hybrid DFT (HSE06) gives the carbon–tin complex (Cᵢ–Sn(Si)) in elemental silicon (Si) (charge -1, spin 1/2, about Cs symmetry, nucleus: Sn with 4 Si at 2.55 to 2.63 Å, part of the defect, 3.24 Å from the atom with the most spin) (remark: probably depends on the cell's size) a spin density integrated over the atom's Voronoi cell of 0.031 electrons, a spin-up minus spin-down s occupation in the atom's PAW sphere of 0.011 electrons, an integrated p spin density inside the atomic PAW sphere of -0.006 electrons, an integrated d spin density inside the atomic PAW sphere of 0.013 electrons and a Nf↑ − Nf↓ in the atom's PAW sphere of 0.001 electrons.
PBEsol on HSE06 geometries predicts that the vacancy–oxygen complex (V(N)–O(N)) in β-trisilicon tetranitride (charge -1, spin 1/2, on the N site with 3 Si at a mean 1.73 Å and the N site with 3 Si at a mean 1.74 Å, about Cs symmetry, nucleus: Si with 3 N at 1.73 to 1.78 Å and 1 Si at 2.33 Å, 2.33 Å from the atom with the most spin, mean of 2 alike) has a spin density integrated over the atom's Voronoi cell of 0.044 electrons.
r²SCAN on HSE06 geometries gives a substitutional chromium impurity at the silicon site in 4H-carborundum [P6₃mc] (4H polytype, charge -2, spin 2, on the quasi-cubic site of Si, about C3v symmetry, nucleus: Si with 4 C at 1.83 to 1.92 Å, 3.09 Å from the atom with the most spin, mean of 3 alike) a spin density integrated over the atom's Voronoi cell of 0.034 electrons.
PBEsol on HSE06 geometries predicts that a substitutional carbon impurity at the oxygen site in polar orthorhombic hafnium(IV) oxide [Pca2₁] (charge -1, spin 1/2, on the O site with 4 Hf at a mean 2.18 Å, about C1 symmetry, nucleus: Hf with 6 O at 2.09 to 2.31 Å and 1 C at 2.21 Å, 2.21 Å from the atom with the most spin) (remark: the electron may be partly the host's own) has a spin density integrated over the atom's Voronoi cell of 0.035 electrons.